Task: estimate the r2SCAN-D4//PBE0-D3(BJ) result for the gas-phase reaction [WI5]2 → 2 WI5 (remark: not checked against measurements; a ground state's spin is unsure).
Answer: 298 K dissociation enthalpy 46.5 kJ mol⁻¹

Task: estimate the r2SCAN+rVV10 result for a substrate-free ultrathin HfO2 film (polar orthorhombic Pmn21 parent phase, (011) orientation, 5 cation layers) (indexed on a 3.4 × 5.1 × 3.8 Å cell, with 4 H2O taken up on each face per 43 Å² cell, faces named by its polarization as cut) (remark: not checked against measurements; the film left that phase as it relaxed, and what it became depends on the search).
Answer: avg. bond length (cation layer no. 1 from the +P surface) 2.130 Å, avg. bond length (cation layer no. 2 from the +P surface) 2.119 Å, avg. bond length (cation layer no. 3 from the +P surface) 2.120 Å, avg. bond length (cation layer no. 4 from the +P surface) 2.120 Å and avg. bond length (cation layer no. 5 from the +P surface) 2.128 Å